r2SCAN meta-GGA predicts that the (0001) VTcSi4 surface (P6422) (remark: may be polar) has a γ_surf of 2.01 J m-2.
r2SCAN meta-GGA predicts that the (0001) Ta4GeC3 surface (R-3m) has a γ_surf of 2.09 J m-2.
r²SCAN+rVV10 gives the (001) surface of InAsTe3 (P21/m) a γ_surf of 0.17 J m-2.
r2SCAN meta-GGA predicts that the (11-20) surface of ZnIn11N12 (P31m) has a γ_surf of 1.41 J m-2.
r2SCAN meta-GGA gives the (31-1) Zr3TiC4 surface (C2/m) a γ_surf of 1.67 J m-2.
r²SCAN+rVV10 gives the (101) Mg2MnN2 surface (Ibam) a γ_surf of 1.65 J m-2.
r²SCAN+rVV10 predicts that the (501) SnGe4 surface (I41/a) has a γ_surf of 1.22 J m-2.
r2SCAN meta-GGA predicts that the (01-1) Sr8Sn7AsO24 surface (P1) has a γ_surf of 1.27 J m-2.
r2SCAN meta-GGA gives the (100) Cu3MgGaGeO6 surface (C2) a γ_surf of 0.88 J m-2.
r2SCAN meta-GGA predicts that the (0001) surface of Th2Pa2O9 (P-3m1) has a γ_surf of 0.86 J m-2.
r2SCAN meta-GGA predicts that the (100) surface of A15 Nb3Ge (Pm-3n) has a γ_surf of 2.18 J m-2.
r²SCAN+rVV10 predicts that the (011) surface of LiGdHg10Se4S8 (P1) has a γ_surf of 0.37 J m-2.
r2SCAN meta-GGA gives the (001) surface of Y5Ni10Al2 (Imm2) (no spin) a γ_surf of 1.56 J m-2.
r2SCAN meta-GGA gives the (001) KBa3ZnTa3N8 surface (P21/c) a γ_surf of 1.02 J m-2.
r2SCAN meta-GGA predicts that the (10-12) Cu3Ta7O19 surface (P63/m) (remark: may be polar) has a γ_surf of 1.44 J m-2.
r2SCAN meta-GGA gives the (150) Sr2MnCu2N surface (Cmmm) a γ_surf of 0.79 J m-2.
r²SCAN+rVV10 predicts that the (10-2) monoclinic lanthanum disulfide surface has a γ_surf of 0.81 J m-2.
r2SCAN meta-GGA gives the (131) TiPd5In4 surface (Cmmm) a γ_surf of 1.03 J m-2.
r²SCAN+D4 predicts that the (001) LiC32O4N2H33 surface (P1) has a γ_surf of 0.16 J m-2.
r2SCAN meta-GGA predicts that the (311) Ti16Ru15Cu surface (Fm-3m) has a γ_surf of 2.95 J m-2.
r²SCAN+rVV10 predicts that the (211) chalcopyrite MgSnSb2 surface has a γ_surf of 0.64 J m-2.
r2SCAN meta-GGA gives the (11-21) surface of Sr10O(AsO4)6 (P-6) a γ_surf of 0.80 J m-2.
r2SCAN meta-GGA predicts that the (112) CdZnO2 surface (I-42d) has a γ_surf of 1.21 J m-2.
r²SCAN+U predicts that the (211) surface of Mn7O8 (Fm-3m) has a γ_surf of 1.42 J m-2.